Simulation summary

compound  symmetry  functional  maximum absolute local magnetic moment on Mn (atomic-sphere integration) [μ_B]
LiMn(PO4)(OH)  P-1  HSE06  3.38